compound  system  functional  remark  solution energy with chemical potentials set by rutile TiO$_2$ and m-HfO$_2$ [eV per Ti]  magnitude of the change in the vacuum-level step ΔE$_{vac}$ due to doping [eV]
freestanding (100)-oriented HfO$_2$ thin film 6 cation layers thick, cut from the ferroelectric orthorhombic Pca2_1 phase  polar axis c, 1×2 cell, bare, doped with 1 Ti for Hf per 51 Å² cell, dopants in the middle layers  r2SCAN+rVV10  not checked against measurements; the doped film is only metastable  0.130  0.10